First-principles data

copper zirconium nitride (CuZr₃N) (space group Pmmm) | r2SCAN+rVV10 | density of states within about 0.2 eV of the Fermi level 0.640 states/eV per atom
V₅RhGa₂ intermetallic (space group P4̄m2) | HSE06 hybrid DFT | density of states within about 0.2 eV of the Fermi level 0.218 states/eV per atom
AlTiSiN (space group P6₃mc) | PBEsol+SOC | density of states within about 0.2 eV of the Fermi level 0.601 states/eV per atom
TiCuAl₆ intermetallic (space group Cmmm) | HSE06 hybrid DFT | density of states within about 0.2 eV of the Fermi level 0.558 states/eV per atom
Mg₃CuZn₂ intermetallic (space group P4/mmm) | DFT-LDA | density of states within about 0.2 eV of the Fermi level 0.309 states/eV per atom
BaAu2BAs (space group I4mm), on the lattice of BaIr2BAs | r2SCAN+D3(BJ) | density of states within about 0.2 eV of the Fermi level 0.469 states/eV per atom
YZn₂Al₂ intermetallic (space group I4/mmm) | DFT-LDA | density of states within about 0.2 eV of the Fermi level 0.258 states/eV per atom | shear modulus (Hill average) 59.30 GPa | Young's modulus (Hill average) 147.4 GPa | elastic constant C11 160.5 GPa | elastic constant C12 49.29 GPa | elastic constant C13 71.64 GPa
PtGeSi (space group P-62m) | LDA (VWN) | density of states within about 0.2 eV of the Fermi level 0.342 states/eV per atom
LaCo2B2 (space group I4/mmm), -3% biaxial strain in the (001) plane | DFT (PBEsol) | density of states within about 0.2 eV of the Fermi level 0.474 states/eV per atom | Drude plasma energy (mean over directions) 3.960 eV | Drude plasma energy (in the basal plane) 3.724 eV | Drude plasma energy (along c) 4.395 eV | resistivity times mean free path, ρλ (mean over directions) 12.94 10⁻¹⁶ Ω m² | resistivity times mean free path, ρλ (in the basal plane) 14.16 10⁻¹⁶ Ω m²
Ba3Zn2As4 (space group C2/m), on the lattice of Ba3Zn2P4 | PBEsol+D3(BJ) | density of states within about 0.2 eV of the Fermi level 0.096 states/eV per atom
Mg₄CuAl intermetallic (space group I422) | HSE12 | density of states within about 0.2 eV of the Fermi level 0.339 states/eV per atom
Zr₄IrGa intermetallic (space group I422) | HSE12s | density of states within about 0.2 eV of the Fermi level 0.663 states/eV per atom
EuGe2-type BaSi₂ | TPSS | density of states within about 0.2 eV of the Fermi level 0.346 states/eV per atom | mean Fermi velocity 5.912 10⁵ m/s
Zr₂AgCu intermetallic (space group P4mm) | DFT-LDA | density of states within about 0.2 eV of the Fermi level 0.566 states/eV per atom | mean Fermi velocity 4.972 10⁵ m/s
BaNi2P4 (space group I4/mmm) | LDA (VWN) | density of states within about 0.2 eV of the Fermi level 0.410 states/eV per atom
hafnium vanadium nitride (Hf₂V₂N₃) (space group Imm2) | HSE12 | density of states within about 0.2 eV of the Fermi level 0.349 states/eV per atom
Cu3Au-type MnNi₃, -0.8% biaxial strain parallel to (001) | TM | density of states within about 0.2 eV of the Fermi level 0.761 states/eV per atom | mean Fermi velocity 3.240 10⁵ m/s | spin polarisation near the Fermi level 10.25 % | largest spin moment on one atom 3.284 μB | energy relative to the unstrained cell 1.232 meV/atom | mean in-plane stress, positive in tension -2.000 GPa; vs lab value: unstrained MnNi3 (Pm-3m): ordered moment 3.15 μB (for Mn, atomically ordered alloy, approximate value)
Sm₂ZnIn intermetallic (space group P4/mmm) | r2SCAN meta-GGA | density of states within about 0.2 eV of the Fermi level 2.558 states/eV per atom | mean Fermi velocity 1.112 10⁵ m/s | spin polarisation near the Fermi level 79.20 % | largest spin moment on one atom 5.728 μB
zirconium cobalt antimonide (ZrCo₂Sb₂) (space group I4/mmm) | r2SCAN meta-GGA | density of states within about 0.2 eV of the Fermi level 0.426 states/eV per atom | spin polarisation near the Fermi level -23.32 % | largest spin moment on one atom 0.789 μB
Pd₂AuInSn intermetallic (space group P3m1) | optB88-vdW | density of states within about 0.2 eV of the Fermi level 0.447 states/eV per atom
scandium zirconium aluminum nitride (Sc₂ZrAlN) (space group P4/mmm) | r2SCAN meta-GGA | density of states within about 0.2 eV of the Fermi level 0.498 states/eV per atom | Drude plasma energy (mean over directions) 3.768 eV | Drude plasma energy (in the basal plane) 3.509 eV | Drude plasma energy (along c) 4.238 eV | resistivity times mean free path, ρλ (mean over directions) 15.54 10⁻¹⁶ Ω m² | resistivity times mean free path, ρλ (in the basal plane) 17.39 10⁻¹⁶ Ω m²
VRhZn (space group P4/nmm) | DFT (PBEsol) (remark: doubtful: the average over energy may be far from the value at the Fermi level itself, and can even change the other way) | density of states within about 0.2 eV of the Fermi level 0.663 states/eV per atom
Hf4ZrN4 (space group I4/m) | HSE06 hybrid DFT | density of states within about 0.2 eV of the Fermi level 0.321 states/eV per atom
marcasite-type NiSe₂ (space group Pnnm) | DFT (PBEsol) | density of states within about 0.2 eV of the Fermi level 0.591 states/eV per atom